Computed values

| formula | case | theory | remark | result |
|---|---|---|---|---|
| Σ3 (110) twist grain boundary in bcc Mo | extension normal to the interface at 0 K, in-plane cell vectors frozen, 39-site bicrystal, minimum width 2.7 Å, interfaces 15 Å apart, 450 eV kinetic energy cutoff, strain relative to the solute-free bicrystal length, tensile stress positive | RPBE | not fully relaxed | normal stress (at 19.5% strain) 23.5 GPa; normal stress (at 21% strain) 25.4 GPa |
| Ru replacing Cu at the Σ5 [001](210) symmetrical tilt boundary of fcc Cu | 1 Ru/(0.14 nm² GB), tension ⊥ GB, T = 0 K, fixed lateral cell, 30-site bicrystal, min. width 3.6 Å, GB–GB distance 12 Å, ε vs. clean bicrystal length, tension > 0 | RPBE | not fully relaxed | normal stress (at 28.5% strain) 11.6 GPa; normal stress (at 30% strain) 12.0 GPa |